Simulation summary

With AM05, we obtain for hexagonal MgCdSSe (#186) a volume of 25.6 A^3/atom. Calculations on trigonal In2GaSb3 (#156) with PBEsol yield a ΔHf of -0.07 eV per atom.